{"compound": "tetragonal Rb2TiCl4Br2(101)", "space_group": "#139", "system": "slab thickness = 11.7 Å", "method": "MGGAC", "ionization potential [eV]": 7.09}
{"compound": "trigonal Y2Pt3PdGa2", "space_group": "#156", "method": "hybrid DFT (HSE06)", "density of states within about 0.4 eV of the Fermi level [states/eV per atom]": 0.428}
{"compound": "tetragonal LaCoPdP2(110)", "space_group": "#129", "system": "slab thickness = 8.2 Å", "method": "TM", "work function [eV]": 3.94}
{"compound": "monoclinic CoTiRhSe4(010)", "space_group": "#8", "system": "slab thickness = 7.0 Å", "method": "DFT-PBEsol", "ionization potential [eV]": 5.02}
{"compound": "monoclinic Gd2SCl4(001)", "space_group": "#15", "system": "slab thickness = 10.3 Å", "method": "HISS", "calculated band gap [eV]": 4.89}
{"compound": "monoclinic BaMnGa2Ge", "space_group": "#10", "method": "PBEsol+DMFT", "largest lasting moment of a d shell in the paramagnet [μB]": 0.376, "largest instantaneous moment of a d shell [μB]": 1.998}
{"compound": "monoclinic Ba4CuAu2", "space_group": "#12", "method": "DFT-PBEsol", "volume [Å³ per atom]": 37.3}
{"compound": "monoclinic Cs2Tl3Br5", "space_group": "#12", "system": "S incorporated on the Br sublattice (SBr) (next to 2 Tl), substitution level 1/15", "method": "DD-r2SCANH", "remark": "doubtful", "calculated widest gap near the Fermi level [eV]": 2.669}